Calculated properties

According to LAK on r²SCAN geometries, an O atom (bonded to 3 In and 1 Zn; 3.36 Å from the defect) at an O vacancy holding one H (charge +1; as H on metal; the missing O was bonded to 2 In and 2 Zn; nearest metals Zn at 1.8 Å, Zn at 2.0 Å, In at 2.3 Å, In at 2.6 Å and Ga at 3.4 Å) in amorphous oxide with a metal composition of In:Ga:Zn = 2:1:1 (remark: such values missed their lab check; a learned potential made the glass) has a quadrupole coupling C_Q of ¹⁷O of 3.58 MHz.

At the r²SCAN level, an O atom (bonded to 2 In and 2 Zn; 2.79 Å from the defect) at interstitial H (charge -1; as a hydroxyl; nearest metals Zn at 2.4 Å, Zn at 2.5 Å, In at 2.7 Å, Zn at 2.8 Å and Zn at 3.3 Å) in amorphous In-Ga-Zn oxide (In:Ga:Zn = 1:1:2) (remark: such values missed their lab check; a learned potential made the glass; metals trap two of the electrons, and in HSE06 such forms are almost never as stable as charge +1; includes a lasting rearrangement of the glass) shows a quadrupole coupling C_Q of ¹⁷O of 1.64 MHz and a field-gradient asymmetry η of 0.41.

According to r²SCAN, an O atom (bonded to 3 In and 1 Zn; 3.00 Å from the defect) at interstitial H (charge -1; as a hydroxyl; nearest metals In at 2.5 Å, In at 2.5 Å, In at 2.8 Å, Zn at 2.8 Å and In at 3.0 Å) in melt-quenched amorphous InGaZnO4 (quench rate 270 K/ps) (remark: such values missed their lab check; a learned potential made the glass; metals trap two of the electrons, and in HSE06 such forms are almost never as stable as charge +1) has a quadrupole coupling C_Q of ¹⁷O of 2.37 MHz and a field-gradient asymmetry η of 0.79.

At the r²SCAN level, an O atom (bonded to 2 Ga and 1 Zn; 2.70 Å from the defect) at an O vacancy (charge 0; the missing O was bonded to 1 In, 1 Ga and 2 Zn; nearest metals Ga at 1.7 Å, In at 1.9 Å, Zn at 2.4 Å, Zn at 2.9 Å and Zn at 2.9 Å) in amorphous oxide with a metal composition of In:Ga:Zn = 3:1:2 (remark: such values missed their lab check; a learned potential made the glass; includes a lasting rearrangement of the glass) shows a quadrupole coupling C_Q of ¹⁷O of 4.38 MHz and a field-gradient asymmetry η of 0.24.